First-principles data

Compound, Space group, Theory, Result
Ca3Mg2As2S2, P-3m1, r2SCAN meta-GGA, formation enthalpy -1.70 eV atom⁻¹
VNbS3, P-3, r2SCAN+rVV10, crystal density 4.60 g/cc; ΔE vs. competing phases 6 meV/atom; cohesive energy (E_coh) 5.55 eV atom⁻¹; D(EF) 0.13 per eV per atom
Mg3YAsP2, P63mc, r2SCAN+rVV10, net spin moment 0.00 μB/atom
K2ScAlV8Si15O46, P1, r2SCAN+U+rVV10, volume 17.1 Å^3/atom